According to counterpoise-corrected MP2/CBS with CCSD(T) correction for pairs, the (HF)(HCl)<sub>4</sub> model has a share of the interaction beyond pairs of 33.2 % and a hold on the loosest molecule of 27.3 kJ/mol.
At the a learned potential, on a structure that the potential relaxed and DFT didn't level, V<sub>3</sub>GeB<sub>5</sub> (P-3m1, #164) shows a volume by a learned potential, on a structure that it relaxed and DFT didn't of 9.04 Å³ per atom, a formation energy by a learned potential, on a structure that it relaxed and DFT didn't of -0.623 eV per atom and an energy above rivals by a learned potential, on a structure that it relaxed and DFT didn't of 51 meV per atom.
At the r2SCAN level, Zr<sub>2</sub>PTe<sub>2</sub> (P-3m1, #164) shows a volume of 26.4 Å³ per atom.
At the r2SCAN level, BaTm<sub>2</sub>NiO<sub>5</sub> (P4/mbm, #127) (remark: 4f levels left out) shows a computed band gap of 2.03 eV.
At the PBEsol, at the ground state's structure level, Li<sub>3</sub>SrAlO<sub>4</sub> (P1, #1) shows an estimated depth of Ce³⁺'s 5d level below the conduction band of 1.35 eV.
According to HSE06 defect energies with PBEsol corrections, lithium-doped Cu<sub>2</sub>O with a dopant concentration of 10^18 cm⁻³, annealed at 400 °C after growth at 600 °C, an anion share of 0 and a hydrogen partial pressure of 10^−1 bar (remark: hydrogen from H2 or its compound with the anion, whichever gives it the lower chemical potential) has an acceptor level of 0.145 eV.
According to r²SCAN+rVV10, K<sub>2</sub>Li<sub>6</sub>Pd (R-3m, #166) has a magnetic moment of 0.00 μB per atom.
At the HSE06 level, Y<sub>2</sub>O<sub>2</sub>(CO<sub>3</sub>) (Cm, #8) shows a computed least direct gap of 6.09 eV.